Formula  Space group  Case  Theory  Remark  Result
Sc2LiNaSe4  I-4, tetragonal  -  LDA  doubtful  hole mass (harmonic mean over directions) 2.693 m_e
Hg3SbI3  Pm, monoclinic  -  PET-OMAD-S (machine-learned potential)  -  lowest optical phonon at the zone centre (negative if imaginary) 15.57 cm⁻¹
Al2B  P-3m1, trigonal  -  optB86b-vdW  -  density of states within about 0.2 eV of the Fermi level 0.274 states/eV per atom
V4NiZn5O16  C2/m, monoclinic  -  HSE  -  volume 11.1 Å³/atom
Mg6SSe2Te3  Pm, monoclinic  (100)-plane biaxial strain: -2.4%  r²SCAN  -  computed band gap 2.42 eV
MgSrBaAs2  Cmc21, orthorhombic  -  r2SCAN+D3(BJ)-ATM  -  volume 30.1 Å³/atom
MnGeO3  Pmma, orthorhombic  -  rVV10  not the ground state; without LO-TO splitting  top optical phonon 625 cm-1
AgCa2  I4/mmm, tetragonal  -  r²SCAN  -  density 3.390 g/cm³; mean distance to the nearest neighbour 3.186 Å; lattice constant a 3.716 Å; lattice constant c 13.34 Å; mean distance from the Ca site to its 9 nearest neighbours 3.468 Å